DFT results

[HSE06] sulvanite-type Cu3VTe4 in P-43m: calculated band gap Eg = 1.1 eV
[HSE06] Bi8La10O27 in P1, triclinic: calculated band gap Eg = 2.3 eV
[HSE06] SnBa3P3 in P21/c, monoclinic: calculated band gap Eg = 1.4 eV
[HSE06] Bi2Sb2Te3Se3 in R3m: calculated band gap Eg = 0.6 eV
[r2SCAN+rVV10] SnBeAg2Te4 in I-42m, tetragonal: calculated band gap Eg = 0.0 eV
[r2SCANh] Sc4Nb3SbP8O48S4 in P1, triclinic: calculated band gap Eg = 4.0 eV
[HSE06] LaBi3Te6 in R3m: calculated band gap Eg = 1.0 eV
[HSE06] Ga5Sc3O12 in Ia-3d, cubic: calculated band gap Eg = 5.5 eV
[DD-r2SCANH with spin-orbit coupling] Sr5B4TeO14 in P4/mnc, tetragonal: calculated band gap Eg = 6.5 eV
[r2SCANh] Be7Cd16PbO24 in P1, triclinic, non-spin-polarized: calculated band gap Eg = 1.1 eV
[G0W0 with spin-orbit coupling] ZnBe3Te4 in P-43m: calculated band gap Eg = 2.9 eV
[DD-r2SCANH with spin-orbit coupling] SnCd15Mg8S24 in P1, triclinic: calculated band gap Eg = 2.3 eV
[HSE06] Sr24ZnIr7O48 in P-1: calculated band gap Eg = 0.3 eV
[HSE06] YAsTe in Pnma: calculated band gap Eg = 0.6 eV
[r2SCAN+U] TiMn8Y7Te8O48 in P-1, triclinic: calculated band gap Eg = 1.0 eV
[HSE06] MgZn2-type Mg2Ba: calculated band gap Eg = 0.0 eV
[HSE06] Ag2ZnC2O6 in R-3, rhombohedral: calculated band gap Eg = 3.2 eV
[HSE06] CaSe2O5 (calcium diselenite) in Pbca, orthorhombic: calculated band gap Eg = 5.1 eV
[r²SCAN] WRu4Ga3 in R-3m: calculated band gap Eg = 0.0 eV
[r2SCAN+rVV10] CdHg4Dy3 in R-3m, rhombohedral (remark: 4f levels left out): calculated band gap Eg = 0.0 eV
[HSE06] CrPb15Te16 in Im-3m, cubic: calculated band gap Eg = 0.0 eV
[r²SCAN] Nb2Ni4O9 in Pbcn, orthorhombic: calculated band gap Eg = 1.9 eV
[HSE06] Ba2CdGe2O7 in P-421m: calculated band gap Eg = 4.6 eV
[r2SCAN+rVV10] CuBiP2S6 in P-1, triclinic: calculated band gap Eg = 1.1 eV